Simulation summary

- SrBeTiPb$_{2}$ [P4/nmm, No. 129]: DFT (PBE) (remark: doubtful) density of states within about 0.2 eV of the Fermi level 0.659 states/eV per atom, largest spin moment on one atom 1.035 μB
- Cd4Sb2Se [P-6m2]: r2SCAN meta-GGA density of states within about 0.2 eV of the Fermi level 0.131 states/eV per atom
- NdAuPb [P6$_{3}$mc, No. 186]: r²SCAN+D3(BJ) density of states within about 0.2 eV of the Fermi level 1.615 states/eV per atom, spin polarisation near the Fermi level 79.49 %, largest spin moment on one atom 3.039 μB
- NaTiNBr [R3m, No. 160], (0001)-plane biaxial strain: -1.5%: optB86b-vdW density of states within about 0.2 eV of the Fermi level 0.364 states/eV per atom, mean Fermi velocity 1.665 10⁵ m/s, spin polarisation near the Fermi level 25.99 %, largest spin moment on one atom 0.742 μB, energy relative to the unstrained cell 5.020 meV/atom, mean in-plane stress, positive in tension -3.201 GPa
- IrPd$_{2}$NiGe$_{2}$ [P-4m2, No. 115], +1.2% [100] uniaxial strain: DFT (PBEsol) density of states within about 0.2 eV of the Fermi level 0.377 states/eV per atom, energy relative to the unstrained cell 0.585 meV/atom, uniaxial stress, positive in tension 1.194 GPa
- Ag [Fm-3m]: revPBE density of states within about 0.2 eV of the Fermi level 0.276 states/eV per atom, mean Fermi velocity 14.05 10⁵ m/s, shear modulus (Hill average) 26.54 GPa, Young's modulus (Hill average) 71.85 GPa, elastic constant C11 97.38 GPa, elastic constant C12 74.12 GPa; vs expt.: shear modulus 29 GPa (polycrystal, cast block, average over directions, torsion), Young's modulus 75.8 GPa (298 K), C11 120 GPa (fcc, single crystal, 298 K), C12 94 GPa (fcc, single crystal, 300 K)
- Ti$_{3}$Ni$_{3}$Al$_{2}$ [Pm, No. 6], +2% [001] uniaxial strain: DFT (PBE) density of states within about 0.2 eV of the Fermi level 0.881 states/eV per atom
- PdPtBiI [P3m1, No. 156]: LAK density of states within about 0.2 eV of the Fermi level 0.292 states/eV per atom
- RuNi2AgAl4 [P4/mmm]: DFT-LDA density of states within about 0.2 eV of the Fermi level 0.463 states/eV per atom
- Ti$_{2}$TaCu$_{3}$ [P3m1, No. 156], at 15 GPa: MS2 density of states within about 0.2 eV of the Fermi level 0.954 states/eV per atom
- ScN (scandium(III) nitride) [Fm-3m, No. 225], +2% [111] uniaxial strain: DFT (PBEsol) density of states within about 0.2 eV of the Fermi level 0.030 states/eV per atom, energy relative to the unstrained cell 5.385 meV/atom, uniaxial stress, positive in tension 8.060 GPa
- CuSnO2 [P4/nmm]: PBE+D3(BJ) density of states within about 0.2 eV of the Fermi level 0.395 states/eV per atom
- Zr$_{2}$AgCuSi$_{4}$ [P-4m2, No. 115], [110] axis strained by +1%, remaining dimensions unchanged: DFT-LDA density of states within about 0.2 eV of the Fermi level 0.394 states/eV per atom, energy relative to the unstrained cell 1.457 meV/atom, uniaxial stress, positive in tension 2.870 GPa
- TiTaCu$_{6}$ [Pmm2, No. 25]: rSCAN density of states within about 0.2 eV of the Fermi level 0.453 states/eV per atom
- Zr$_{2}$TaNbS$_{4}$Se$_{4}$, 2D form, biaxially strained in plane by +1.5%: DFT-LDA (remark: doubtful) density of states within about 0.2 eV of the Fermi level 0.554 states/eV per atom
- inverse Heusler Mn2CoSi [F-43m]: DFT (PBE) (remark: doubtful) density of states within about 0.2 eV of the Fermi level 0.755 states/eV per atom, mean Fermi velocity 1.357 10⁵ m/s, spin polarisation near the Fermi level 99.48 %, largest spin moment on one atom 2.616 μB
- MnAu$_{2}$ [I4/mmm, No. 139], at 15 GPa: DFT-LDA density of states within about 0.2 eV of the Fermi level 0.319 states/eV per atom, mean Fermi velocity 7.619 10⁵ m/s, spin polarisation near the Fermi level -2.96 %, largest spin moment on one atom 3.641 μB; vs expt.: MnAu2 (tetragonal, I4/mmm) at ambient pressure: ordered moment 3.04 μB (for Mn, 290 K)
- TaPtAl2 [I4/mmm]: DFT (PBEsol) density of states within about 0.2 eV of the Fermi level 0.575 states/eV per atom, mean Fermi velocity 3.598 10⁵ m/s
- HfTa$_{3}$Si$_{4}$ [Pmmm, No. 47], at 20 GPa: DFT (PBEsol) density of states within about 0.2 eV of the Fermi level 0.396 states/eV per atom
- CsCl-type nickel monoaluminide, (111)-plane biaxial strain: -0.75%: rSCAN density of states within about 0.2 eV of the Fermi level 0.391 states/eV per atom, mean Fermi velocity 7.343 10⁵ m/s, energy relative to the unstrained cell 1.996 meV/atom, mean in-plane stress, positive in tension -3.344 GPa
- TiAl$_{3}$ (titanium trialuminide) [C2/m, No. 12]: r2SCAN meta-GGA density of states within about 0.2 eV of the Fermi level 0.497 states/eV per atom
- Zr$_{2}$CN [P-3m1, No. 164]: DFT (PBEsol) density of states within about 0.2 eV of the Fermi level 0.335 states/eV per atom, mean Fermi velocity 4.895 10⁵ m/s
- InGaBi$_{2}$ [P4/mmm, No. 123], +4.5% biaxial (001) strain at constant perpendicular cell length: MS2 density of states within about 0.2 eV of the Fermi level 0.589 states/eV per atom, mean Fermi velocity 8.540 10⁵ m/s
- TaZr$_{2}$N$_{3}$ [I4/mmm, No. 139], +3% [100] uniaxial strain: DFT (PBEsol) density of states within about 0.2 eV of the Fermi level 0.366 states/eV per atom, uniaxial stress, positive in tension 8.852 GPa